IrAl in Pm-3m, Mo migration by the vacancy mechanism, on Al's site, paired with a vacancy of Al; PBEsol on r2SCAN geometries (remark: not checked against measurements; activation energies built on it missed their lab check); 3D migration barrier: 3.43 eV; highest transition-state energy among the impurity hops, referenced to the ground-state impurity–vacancy complex: 3.43 eV
RuSi in Pm-3m, Al migration by the interstitial mechanism; PBEsol on r2SCAN geometries (remark: not checked against measurements); 3D migration barrier: 1.90 eV; transition-state solution energy of Al, highest saddle, vs. elemental bulk Al: 7.76 eV; ΔE (true interstitial − most stable form, on a host atom's site): 1.87 eV; activation energy for migration as a true interstitial, with no stop on a host atom's site: 0.80 eV
fluorite CaF2, Ni(i) migration, path: the lowest for long-range travel, charge +2; r2SCAN meta-GGA (remark: not checked against measurements); Em: 2.23 eV
TiSi in Pnma, Ru diffusion by exchange with a vacancy, Ti-site substitution plus Ti vacancy, b < c < a cell convention; optB86b-vdW on r2SCAN geometries (remark: not checked against measurements; activation energies built on it missed their lab check); migration barrier Em (∥ [010]): 3.20 eV; upper limit on the migration energy for diffusion in all three dimensions: 3.66 eV; highest transition-state energy among the impurity hops, referenced to the ground-state impurity–vacancy complex: 2.64 eV
zinc-blende CdTe in F-43m, B migration by the interstitial mechanism, path: the lowest for long-range travel, charge +3; DD-r2SCAN (remark: not checked against measurements); Em: 1.13 eV; migration volume ΔVm = ∂Em/∂P: -20.1 Å3; minimum ∂Em/∂ε_biax over orientations, (001) plane, tensile strain positive: 26 meV/%; dE_m/dε for in-plane biaxial strain, (001) plane (ε > 0 in tension, max. over orientations): 39 meV/%; (∂Em/∂ε)_min over orientations, uniaxial stress along [110], tension positive: -13 meV/%; maximum strain derivative of the migration barrier over orientations, uniaxial stress along [110] (tensile strain positive): 39 meV/%
diffusion of the interstitial B along the coincidence interface of RuAl(110) with Ti-terminated TiN(111), 13:21 coincidence cell, rotation angle 11.3°, TiN strained by 1.7% and -1.2%; DFT (PBEsol) (remark: the same calculation in r2SCAN missed its lab check; an idealized interface); ΔEm ([001]): 1.96 eV; ΔEm ([1-10]): 1.96 eV; lowest activation energy for migration along the boundary minus that in the bulk: 0.59 eV; migration barrier in the easiest direction minus the bulk's, plus the segregation energy: -0.49 eV
diffusion of the Si self-interstitial along the coincidence interface of B20 CoSi(001) with TiN(001), matched at 4:9 surface cells, rotated by 0°, TiN strained by -2.4% and -2.4%; DFT (PBEsol) (remark: the same calculation in r2SCAN missed its lab check; an idealized interface; not relaxed in its magnetic state; the interface was relaxed in a higher electronic state); ΔEm ([100]): 2.16 eV; ΔEm ([010]): 1.55 eV
NbSi2 in P6222, Pt migration by the vacancy mechanism, on Nb's site, paired with a vacancy of Nb; RPBE on r2SCAN geometries (remark: not checked against measurements; an upper bound; activation energies built on it missed their lab check); migration barrier Em (∥ [001]): 4.65 eV; upper limit on the migration energy for diffusion in all three dimensions: 4.98 eV; highest transition-state energy among the impurity hops, referenced to the ground-state impurity–vacancy complex: 3.60 eV
Os in P6_3/mmc, Sc diffusion by exchange with a vacancy, replacing osmium, with an osmium-site vacancy as its partner; RPBE on r2SCAN geometries (remark: not checked against measurements); migration barrier within the (001) plane: 2.91 eV; upper limit on the migration energy for diffusion in all three dimensions: 3.02 eV; highest transition-state energy among the impurity hops, referenced to the ground-state impurity–vacancy complex: 1.04 eV; solute–vacancy binding energy (positive = attractive): 0.37 eV
diffusion of the pair of substitutional Si and a vacancy on Ta sites along the (11-21) twin boundary in WC-type TaN; DFT (PBEsol) (remark: not checked against measurements); ΔEm ([1-100]): 3.00 eV; ΔEm ([11-2-6]): 3.00 eV
transport of a substitutional Si atom with an accompanying vacancy on the Ni sublattice along the Σ3 (112)[1-10] symmetric tilt grain boundary of CsCl-prototype NiAl; DFT (PBEsol) (remark: not checked against measurements; the defect's lowest form includes an antisite, and might come apart; a path might leave an antisite behind; a lower path may exist); ΔEm ([1-10]): 2.21 eV; ΔEm ([11-1]): 2.66 eV; lowest activation energy for migration along the boundary minus that in the bulk: -0.17 eV; migration barrier in the easiest direction minus the bulk's, plus the segregation energy: -0.88 eV
IrSi in Pnma, Ti(i) migration, short axis b, intermediate axis a, long axis c; PBEsol on r2SCAN geometries (remark: not checked against measurements); migration barrier Em (∥ [010]): 1.18 eV; migration barrier within the (100) plane: 1.26 eV; 3D migration barrier: 1.75 eV; transition-state solution energy of Ti, highest saddle, vs. elemental bulk Ti: 2.48 eV; ΔE (true interstitial − most stable form, on a host atom's site): 0.42 eV; activation energy for migration as a true interstitial, with no stop on a host atom's site: 0.84 eV
ZrN in Fm-3m, Cd diffusion by exchange with a vacancy, replacing nitrogen, with a nitrogen-site vacancy as its partner; PBEsol on r2SCAN geometries (remark: not checked against measurements; activation energies built on it missed their lab check); 3D migration barrier: 3.47 eV; highest transition-state energy among the impurity hops, referenced to the ground-state impurity–vacancy complex: 2.43 eV
Mo2C in Pbcn, Au migration by the vacancy mechanism, on Mo's site, paired with a vacancy of Mo, axes a < c < b; PBEsol on r2SCAN geometries (remark: not checked against measurements; activation energies built on it missed their lab check); migration barrier Em (∥ [001]): 3.01 eV; upper limit on the migration energy for diffusion in all three dimensions: 3.08 eV; highest transition-state energy among the impurity hops, referenced to the ground-state impurity–vacancy complex: 2.76 eV
Zr in P63/mmc, Ca migration by the vacancy mechanism, on Zr's site, paired with a vacancy of Zr; r2SCAN meta-GGA (remark: not checked against measurements); 3D migration barrier: 0.82 eV; highest transition-state energy among the impurity hops, referenced to the ground-state impurity–vacancy complex: 0.23 eV; solute–vacancy binding energy (positive = attractive): 0.26 eV
TaC in Fm-3m, Sn(i) migration; optB86b-vdW on r2SCAN geometries (remark: not checked against measurements); 3D migration barrier: 3.99 eV; transition-state solution energy of Sn, highest saddle, vs. elemental bulk Sn: 16.79 eV; ΔE (true interstitial − most stable form, on a host atom's site): 2.57 eV; activation energy for migration as a true interstitial, with no stop on a host atom's site: 1.41 eV